With HSE06 hybrid DFT, we obtain for In2RhPt (No. 123) (remark: without LO-TO splitting) a highest Γ-point phonon frequency of 190 cm^-1.
Calculations on cubic perovskite MoBaO3 (+2.4% biaxial strain in the (001) plane) with v2-sregTM yield an electronic density of states near the Fermi level (within about 0.2 eV) of 0.417 states/eV per atom.
Calculations on W2GaAlY2O12 (No. 147) with DFT-LDA (remark: doubtful: it includes the strain energy of another functional's geometry) yield a formation energy from the elements of -2.95 eV per atom.
Calculations on CaBr4 (P-1) with r2SCAN meta-GGA yield a highest Γ-point phonon frequency of the simulation cell of 229.5 cm^-1.
Calculations on In3Ti2La (No. 123) (on the lattice of LaSc2In3) with DFT (PBEsol) yield a magnetization M of 0.20 μ_B/atom.
Calculations on Ti3C2N (No. 164) (+2.4% uniaxial strain along [1-100]) with r2SCAN meta-GGA yield an average strain perpendicular to the loading direction of -0.435 %.
With DFT (PBEsol), we obtain for Sr2MgSbAs (Cmc21) a formation energy from the elements of -1.01 eV per atom.
Calculations on YScInAl (P4mm) with DFT (PBEsol) yield a formation energy from the elements of -0.47 eV per atom.
With r²SCAN+D3(BJ)-ATM+SOC, we obtain for WMo2B6 (No. 166) an atomic volume of 8.7 Å^3/atom.
Calculations on Nb2GaAl3 (R-3m) (at 6 GPa) with BEEF-vdW yield an electronic density of states near the Fermi level (within about 0.2 eV) of 0.569 states/eV per atom.
With r²SCAN+SOC, we obtain for BeSiBiSb (No. 9) a formation energy referenced to the I-42d phases of BeSiSb2 and BeSiBi2 of 1.698 meV atom⁻¹.
With WC, we obtain for PdHf (No. 63) an atomic volume of 18.1 Å^3/atom.